First-principles data

Compound	Case	Functional	Remark	Result
Si(111) with a monolayer of H (one on each outermost Si atom)	etch step (*Si)SiF3 + HF(g) + H2O(g) → *SiH + H2O(g) + SiF4(g) (HF breaking the last Si-Si back bond, with H2O as the proton's relay), supercell cross-section 1.15 nm²	HSE06-D3(BJ)//r²SCAN+rVV10 with a ωB97M-V cluster correction	not checked against measurements	energy change on co-adsorbing the two unreacted molecules (negative means bound) -0.70 eV; net energy change from isolated reactants to isolated products -1.17 eV; reaction energy from separated reactants to adsorbed products -1.51 eV; total desorption energy of the two gaseous products 0.34 eV
amorphous SiO2 with a surface Si-CH3 density of 4.1 nm⁻²	etch step (*O)2Si(CH3)2 + HF(g) + H2O(g) → (*O)SiF(CH3)2 + *OH + H2O(g) (HF breaking the Si-O back bond, with H2O as the proton's relay), reacting Si: initial d(Si-O) = 1.64, 1.65 Å, d(Si-C) = 1.84, 1.85 Å, 1.65 Å bond broken, 1.45 nm² supercell	r²SCAN+rVV10	not checked against measurements; a lower adsorbed state, with the proton already passed, may exist; one patch of a glass that a learned potential made; one site of one small amorphous model	energy change on co-adsorbing the two unreacted molecules (negative means bound) -1.13 eV